We ran PBEsol ΔSCF on r2SCAN+rVV10 geometries on a surface Hf atom (bonded to 6 O, and to O of the adsorbate; 3.2 Å below the adsorbate-free surface's top heavy atom) beside reacted HCOOH (split into CHO2 (on Hf) and H (on O)) on amorphous HfO2 surface with OH at an areal density of 6.7 nm⁻² (at a coverage of 0.84/nm²) (remark: its lab check passed, but had no case like this; one small patch, and a learned potential made the glass; other products may be lower; less sure for a transition metal in a compound) and found that its hafnium 4f7/2 core-electron binding energy shift (ΔCEBE) from the same level in the substrate is 0.19 eV.